{"compound": "hexagonal Ni3Sn", "system": "+2% uniaxial deformation along [0001]", "method": "MACE-MPA-0 (machine-learned potential)", "ΔE vs. the undeformed cell [meV/atom]": 3.331, "uniaxial stress (+ tensile, − compressive) [GPa]": 4.121}
{"compound": "wolframite-type indium tantalate", "system": "sheared by +0.75% between the [100] and [010] axes", "method": "PBEsol", "ΔE vs. the undeformed cell [meV/atom]": 0.154, "shearing stress [GPa]": 0.554}
{"compound": "Ni3Al5", "space_group": "C2/m", "system": "+3% biaxial strain in the (001) plane", "method": "PET-OMat-S (machine-learned potential)", "ΔE vs. the undeformed cell [meV/atom]": 9.428, "mean in-plane normal stress in the tension-positive convention [GPa]": 3.630}
{"compound": "cubic intermetallic TaMnCoAl", "space_group": "F-43m, cubic", "system": "under biaxial strain of +0.8% in the (110) plane", "method": "PET-OMat-S+D3(BJ) (machine-learned potential)", "ΔE vs. the undeformed cell [meV/atom]": 2.252, "mean in-plane normal stress in the tension-positive convention [GPa]": 3.463}